First-principles data

NbMo$_3$N$_4$ (niobium molybdenum nitride) (space group P-6m2, no. 187), P-6m2 configuration, 6% heteroatomic pairs | PBE | density of states within about 0.4 eV of the Fermi energy: 0.447 states/eV per atom | energy per atom referenced to the P-6m2-ordered phase with 12% unlike pairs: -0.131 meV/atom
In$_4$AlGaTe$_6$ (indium aluminum gallium telluride), freestanding sheet | PBEsol (remark: doubtful) | VBM depth below vacuum: 5.47 eV
BaO12P4Sr (space group P2/m, #10) | MACE-MPA-0+D3(BJ) (machine-learned potential) | atomic volume: 11.3 Å^3/atom
K2NiF4-type Sr$_2$SnO$_4$ (space group I4/mmm, no. 139), ε$_{biax}$ = -0.5% in the (001) plane | PBEsol | atomic volume: 14.7 Å^3/atom